Task: estimate the HSE06 ΔSCF on r2SCAN+rVV10 geometries result for a surface Si atom (bonded to 2 Si, and to O and Cl of the adsorbate; 0.6 Å above the adsorbate-free surface's top heavy atom) beside reacted SOCl2 (split into ClOS (on Si) and Cl (on Si)) on H/Si(111) (1 ML, one H on each top Si) (coverage 0.87 per nm²) (remark: its lab check passed, but had no case like this; other products may be lower).
Answer: Si 2p3/2 BE (vs. E_vac of the adsorbate-free surface, one-point calibration to experiment) 106.00 eV and Si 2p3/2 relative binding energy (substrate line set to zero) 1.94 eV

Q: What does HISS give for S on N's site with added H near the interface of SiO2 on the polar faces of GaN (3.9 Å into the GaN from interface 1, the Ga face, (0001), of GaN against SiO2) (remark: one site in one model; shallow levels aren't counted)?
A: The lowest-energy charge state with the Fermi level at the GaN valence band edge is 2 e and the lowest-energy charge state with the Fermi level at the GaN CBM is 0.00 e.

Q: What does DFT (r2SCAN) give for an O vacancy near the interface of ZrO2/SiO2 on Si(001) (1.8 Å into the amorphous ZrO2 from interface 3, the second interface of SiO2 with ZrO2, at a site bonded to 3 Zr) (remark: one site in one model; the glass itself may hold the carrier; a lower structure may be missing; the same calculation in HSE06 missed its lab check)?
A: The thermodynamic transition level ε(+2/+1) relative to the Si valence band maximum is 0.70 eV.

Q: What does r2SCAN+rVV10 give for MoCl5 on the unhydroxylated clean wz-ZnO(10-10) surface (coverage 0.75 per nm², intact) (remark: not checked against measurements; a bond of the surface opens)?
A: The ΔE_ads (negative means binding) is -3.75 eV.

Q: What does r2SCAN-D4/SMD//B3LYP-D4 give for Ta–O bond cleavage in TaO(OH)2-OTaO(OH)2 (a cluster model of Ta2O5) by H3PO4 in aqueous solution (4 further explicit waters, etchant at 1 mol/L, a path on which the metal first binds the new group) (remark: this method missed its lab check; includes the metal's uptake of water; the metal may hold too few waters; forms with a further bridge, which can be much lower, were left out)?
A: The third-intermediate free energy relative to infinitely separated reactants (non-water ligand added to the metal, bond still intact, T = 25 °C) is -101.1 kJ/mol, the fourth transition-state free energy with respect to infinitely separated reactants (tantalum–oxygen bond cleavage, 25 °C) is -61.3 kJ/mol and the Gibbs free energy change from the separated reactants to the product complex at 25 °C is -91.0 kJ/mol.

Task: estimate the DD-r2SCAN result for a defect pair of vanadium at the Si position and P at the C position in 4H-carborundum (No. 186) (in its lowest form at each charge) (remark: not checked against measurements).
Answer: V_rel (q = +2, E_F = VBM) 11.6 Å3, relaxation volume in charge state +2 with the Fermi level at the conduction band minimum 12.6 Å3, gradient of formation energy against tensile biaxial strain, (001) plane, charge +2, p-type limit (E_F at VBM) -517 meV/% and slope of defect formation energy vs. tensile strain, uniaxial stress along [100], charge +2, Fermi level at the valence band edge -206 meV/%

Task: estimate the transition-state theory on r2SCAN+rVV10 result for the reaction La-O + H2S → La-SH + H-O of one molecule with one La-O bond in a-La2Si2O7 (at one 2.41 Å bond picked for a low transition state, with the attacked La bonded to 7 O, and the leaving O to 1 Si and 2 La at angles of 97° and 121° to the bond) (remark: not checked against measurements; a learned potential made the glass; other bonds change too; may be several orders of magnitude too high; the search is unsure in glasses with a metal; includes the molecule's move from another atom, where it may react more easily; the attacked bond doesn't fully break; no tunnelling or back reaction).
Answer: log₁₀ k (k in s⁻¹, from the reactant complex, 25 °C) 11.7

Q: What does PBEsol ΔSCF on r2SCAN+rVV10 geometries give for a C atom (bonded to 3 H and C; one of 4 alike) of intact adsorbed Hf(NEtMe)4 on amorphous InGaZnO4 with 6.9 OH groups/nm² (coverage 0.43 per nm²) (remark: not checked against measurements; one small patch, and a learned potential made the glass; the surface is metastable, as it has a lower form; at best metastable, as a reacted form is lower)?
A: The C 1s binding energy shift relative to C bonded to 3 H and one C in gas-phase Hf(NEtMe)4 is -0.32 eV.

Q: What does r2SCAN+rVV10 give for the etch step (*Ge)2GeH2 + H(g) → (*Ge)GeH3 + *Ge• (H• breaking the Ge-Ge back bond; once the site has reacted with 1 H2) on hydrogen-terminated germanium (111) with one Ge-H bond per top-layer atom (1.25 nm² cell) (remark: includes the relief of any strain from the step before)?
A: The product Ge-H bond length (new bond) is 1.54 angstrom.

Q: What does r2SCAN+rVV10 give for the band of the N-H stretch of weakly hydrogen-bonded NH bonded to two Si (9 modes per cell) on β-Si3N4(0001) with 6.0 F and 6.0 NH per nm² (1.5 nm² cell) (remark: not checked against measurements)?
A: The IR band intensity per simulation cell (electric field along the surface normal) is 150 km/mol.

Task: estimate the HSE06-D3(BJ)//r2SCAN+rVV10 result for the etch step (*Ge)2(*SiH)Ge• + SF4(g) → (*Ge)2(*SiH)GeF + SF3(g) (the dangling bond taking F from SF4) on (100)-oriented Si0.5Ge0.5 with a 2×1 surface whose dimer atoms each carry one H (1.22 nm² cell) (remark: not checked against measurements; its electronic state is in doubt; one random arrangement of the alloy).
Answer: final-state energy relative to the separated reactants (products still adsorbed) -0.90 eV

Task: estimate the hybrid DFT (HSE06) result for the H interstitial (H_i) in theta-aluminium oxide (net spin 1 μB at charge 0 and 0 μB at charge -1) (remark: one charge is never the lowest (negative U); from an extrapolated curve; such barriers missed their lab check, and real ones can be far lower).
Answer: electron capture barrier E_b (classical, CCD, initial charge state q = 0) 0.02 eV

Q: What does G0W0@ωB97X-D3(BJ)//ωB97X-D3(BJ) give for gaseous Y(vinyl)Cl2 (name: dichloro(vinyl)yttrium) (remark: not checked against measurements)?
A: The negative of the energy of occupied level 1 relative to vacuum, counted from the highest, degenerate levels grouped is 10.1 eV, the negative of the energy of occupied level 2 relative to vacuum, counted from the highest, degenerate levels grouped is 11.1 eV, the negative of the energy of occupied level 3 relative to vacuum, counted from the highest, degenerate levels grouped is 11.4 eV, the negative of the energy of occupied level 4 relative to vacuum, counted from the highest, degenerate levels grouped is 11.6 eV, the negative of the energy of occupied level 5 relative to vacuum, counted from the highest, degenerate levels grouped is 12.0 eV and the negative of the energy of occupied level 6 relative to vacuum, counted from the highest, degenerate levels grouped is 12.4 eV.

Q: What does RPBE//r2SCAN+rVV10 give for the reaction O-Si(SiCl3)Cl2* + H2O → O-SiCl2(OH)* + SiHCl3 (co-reactant's ligand exchange; following O-H* + Si2Cl6 → O-Si(SiCl3)Cl2* + HCl; the grafted Si is bonded to one O of the surface; SiCl3 = trichlorosilyl) on α-cristobalite SiO2(101) with a single-silanol density of 4.9 nm⁻² (1.63 nm² cell) (remark: not checked against measurements)?
A: The E_ads before reaction (negative = bound) is -0.41 eV and the final-state energy with the by-product desorbed, referenced to the isolated reactants (best site found) is -1.41 eV.

Task: estimate the HSE06+D3(BJ) result for a V_O–2H complex near the a-HfO2/monolayer WS2 interface (1.1 Å into the amorphous HfO2 from interface 1) (remark: one site in one model; the defect moves or rebonds away from this site; a lower structure may be missing; the passivant doesn't stay bonded at the defect; not checked against measurements).
Answer: binding energy (positive if bound) relative to 2 free H atoms (Fermi level at the VBM of monolayer WS2) 7.86 eV and binding energy (positive if bound) relative to 2 free H atoms (Fermi level at mid-gap of monolayer WS2) 5.79 eV

Task: estimate the r2SCAN+rVV10 result for P substituting for Al at the coincidence interface of NiAl(110) with two sheets of graphene (substituting on the most compressed Al site, one solute atom per 1.04 nm², matched at 9:20 surface cells, rotated by 30°, graphene strained by 0.8% and -1.2%) (remark: not checked against measurements; an idealized interface, with no sites tried inside the graphene).
Answer: impurity segregation energy with respect to a substitutional lattice site in bulk NiAl (negative if bound) -0.44 eV